Within HISS, an Os-for-Hf substitution in monoclinic HfO2 [P21/c] (total magnetization (μB): 2 for q = +2, 3 for q = +1) (remark: a lower electronic state was found; the carrier changes its orbital on the way; such barriers missed their lab check, and real ones can be far lower) is found to have a nonradiative electron capture barrier in the Marcus approximation, charge state +2 before capture of 1.63 eV. Within HISS, a substitutional Se atom in Si (total magnetization (μB): 1 for q = +1, 0 for q = 0) (remark: such barriers missed their lab check, and real ones can be far lower) is found to have a nonradiative electron capture barrier in the Marcus approximation, charge state +1 before capture of 0.59 eV.